{"compound": "zincblende gallium monophosphide", "system": "Sn replacing Ga (Sn_Ga)", "method": "r2SCAN", "QTAIM charge of the Sn atom with the defect in the +1 charge state [e]": 1.07}
{"compound": "C14 Be2Re", "system": "after r2SCAN structural relaxation", "method": "LAK + Boltzmann transport with a constant mean free path", "remark": "the same calculation in r2SCAN missed its lab check", "weak-field ordinary Hall coefficient at 295 K with the magnetic field along the a axis [×10⁻¹⁰ m³/C]": 0.444, "weak-field ordinary Hall constant at 295 K for a c-axis field (positive if hole-like) [×10⁻¹⁰ m³/C]": -2.52, "direction-averaged initial slope dρ_H/dB of the ordinary Hall resistivity at 295 K (negative if electron-like) [×10⁻¹⁰ m³/C]": -0.545}